We ran HSE06-D3(BJ)//r2SCAN+rVV10 on the reaction Al* + 3 F* + 3 iPrOH(g) → Al(OiPr)3(g) + 3 HF(g) at the added Al atom (originally bonded to 5 F) on α-AlF3 (01-12) surface with one additional AlF3 unit on it (1.92 nm² slab cell) (remark: r2SCAN+rVV10 missed its lab check on which materials etch) and found that its overall ΔE per removed atom is 4.58 eV.
When the reaction Hf* + 4 F* + 3 H(Me2amd)(g) → Hf vacancy + HfF(Me2amd)3(g) + 3 HF(g) (Me2amd = N,N'-dimethylacetamidinate) at a top Hf atom (originally bonded to 6 F) on (-111) HfF4 surface (1.78 nm² slab cell) is calculated with ωB97M-V//r2SCAN+rVV10 (remark: r2SCAN+rVV10 missed its lab check on which materials etch), the overall ΔE per removed atom is 4.04 eV.
We ran HSE06-D3(BJ)//r2SCAN+rVV10 on the reaction Sc* + 3 F* + 2 SiBr4(g) → Sc vacancy + ScFBr2(g) + 2 SiFBr3(g) at a top Sc atom (originally bonded to 6 F) on ScF3(100) at its sixfold site (1.62 nm² cell) (remark: r2SCAN+rVV10 missed its lab check on which materials etch; includes a rearrangement of the surface; the vacancy's form may be peculiar to r2SCAN+rVV10) and found that its overall ΔE per removed atom is 4.31 eV.
When the reaction Ga* + 3 F* + Zn(C2H5)2(g) → Ga vacancy + GaF2(C2H5)(g) + ZnF(C2H5)(g) at a top Ga atom (originally bonded to 6 F) on GaF3(01-12) (6-fold coordinated site) (2.01 nm² slab cell) is calculated with RPBE//r2SCAN+rVV10 (remark: r2SCAN+rVV10 missed its lab check on which materials etch), the overall ΔE per removed atom is 1.33 eV.
When the etch reaction CaF2(s) + PMe3(g) → CaF2(PMe3)(g) of bulk solid CaF2 (Fm-3m) is calculated with r2SCAN+rVV10, the overall ΔE per removed atom is 3.74 eV.
We ran rev-vdW-DF2//r2SCAN+rVV10 on the reaction Al* + 3 F* + Hdmae(g) → Al vacancy + AlF2(dmae)(g) + HF(g) (dmae = 2-dimethylaminoethoxide) at a top Al atom (originally bonded to 3 F and 3 O) on fluorinated (0001)-oriented alpha-phase Al2O3, fluorine areal density 10.2×10¹⁴ cm⁻² (on a reconstructed surface, cell area 1.37 nm²) (remark: r2SCAN+rVV10 missed its lab check on which materials etch; the surface has many rebuilt forms, and lower ones may exist) and found that its overall ΔE per removed atom is 3.30 eV.
When the reaction Zr* + 4 F* + 2 HBr(g) → Zr vacancy + ZrF2Br2(g) + 2 HF(g) at a top Zr atom (originally bonded to 6 F) on amorphous ZrF4 model (1.39 nm² slab cell) is calculated with HSE06-D3(BJ)//r2SCAN+rVV10 (remark: r2SCAN+rVV10 missed its lab check on which materials etch; one site of one small amorphous model), the overall ΔE per removed atom is 2.97 eV.
When the reaction Zn* + 2 F* + 2 H(Me2amd)(g) → Zn(Me2amd)2(g) + 2 HF(g) (Me2amd = N,N'-dimethylacetamidinate) at the added Zn atom (originally bonded to 5 F) on (110) ZnF2 with one additional ZnF2 unit (1.65 nm² slab cell) is calculated with HSE06-D3(BJ)//r2SCAN+rVV10 (remark: r2SCAN+rVV10 missed its lab check on which materials etch), the overall ΔE per removed atom is 2.02 eV.